DFT results

| formula | space group | system | functional | remark | result |
|---|---|---|---|---|---|
| monoclinic HfO2(-111) hydroxylated to 2.3 bridged and 2.3 terminal OH groups/nm² | - | Cl atom (bonded to Si, and to Hf of the surface; Cl-Si 2.14 Å, Cl-surface Hf 2.96 Å) of intact adsorbed SiMeCl3, coverage 0.76 per nm² | PBEsol ΔSCF on r2SCAN+rVV10 geometries | its lab check passed, but had no case like this; at best metastable, as a reacted form is lower | Cl 2p3/2 core ionization energy (relative to the vacuum level of the surface with no adsorbate, calibrated using one experimental peak) 204.88 eV |
| (0001) face of ruthenium with 25% of its hcp hollows filled by oxygen in a 2×2 superstructure | - | surface Ru atom (bonded to 9 Ru, and to Cl of the adsorbate; 1.2 Å below the adsorbate-free surface's top heavy atom) beside intact adsorbed GaCl3, coverage 0.99 per nm² | r2SCAN ΔSCF on r2SCAN+rVV10 geometries | its lab check passed, but had no case like this; at best metastable, as a reacted form is lower | binding energy of the Ru 3d5/2 photoemission line (zero at the Fermi level, calibrated using one measured line) 279.66 eV; E_B(Ru 3d5/2) − E_B(substrate Ru 3d5/2) -0.34 eV; initial-state part of BE(Ru 3d5/2) − BE(substrate Ru 3d5/2) -0.31 eV; screening component of the substrate-referenced ruthenium 3d5/2 binding-energy shift -0.03 eV |
| HfSiO4 | I41/amd, no. 141 | Cu incorporated on the Hf sublattice (CuHf), charge +1, spin 2, about C1 symmetry, nucleus: Cu with 5 O at 1.93 to 2.06 Å, part of the defect and with the most spin | r2SCAN on HSE06 geometries | transition-metal guests' couplings missed their lab check; a lower, rearranged state exists; much of the isotropic part may be the PAW potential's error; the orbital term is left out, and may be large | A_iso(⁶³Cu) -114 MHz |
| α-Ga2O3 | R-3c | C on O's site, charge +4, C relaxed off the site, like an interstitial beside a vacancy | HSE06 (partly with r2SCAN force constants) + T-matrix | not checked against measurements; the defect's scattering is probably a little low; a charged defect's resonance can depend on the cell's size | f_res,min from the phonon scattering phase shifts, sharp or broad resonance 2.1 THz |
| Ga vacancy with added 3 H near the interface of Al2O3 on As-terminated In0.5Ga0.5As(001) | - | 5.4 Å into the In0.5Ga0.5As from interface 1, the upper As-terminated (001) face of In0.5Ga0.5As against Al2O3 | HISS | one site in one model; not checked against measurements | binding energy relative to 3 free H atoms (positive if bound), Fermi level at the CBM of In0.5Ga0.5As 8.26 eV |
| interfacial N dangling bond backed by two Si and one Ga, with F added, in Si3N4 on the polar faces of Al0.25Ga0.75N | - | 1.1 Å into the amorphous Si3N4 from interface 1, the metal face, (0001), of Al0.25Ga0.75N against Si3N4 | DFT-r2SCAN | one site in one model; one charge is only metastable; the glass itself may hold the carrier; a lower structure may be missing; the passivant also bonds to other atoms; the carrier is trapped on other atoms nearby; the same calculation in HSE06 missed its lab check | Fermi level position above the Al0.25Ga0.75N VBM where the stable charge state changes between +2 and +1 -0.32 eV |
| amorphous gallium zinc oxide (1:1 Ga:Zn) with one O replaced by F | - | at an O site originally bonded to Ga at 1.85 Å, Ga at 1.86 Å, Ga at 1.87 Å | DD-PBE0 | a learned potential made the glass; not checked against measurements; one site in one model; the ion has left its site, so it's more like an interstitial near a neutral vacancy; includes a lasting rearrangement of the glass | (+1/−1) CTL below the CBM 0.30 eV |
| a bilayer of GaSe-type Ga2SSe (S-Ga-Ga-Se from the bottom) on H-MoTe2 midway between AbA BaaB and AbA CbbC stacking | - | sites lettered from the bottom, anions in capitals, strained to a common lattice | optB86b-vdW | not checked against measurements; sensitive to the choice of valence shells | energy relative to AbA BaaB stacking 18.99 meV per unit cell; interlayer distance between facing atomic planes 3.423 angstrom |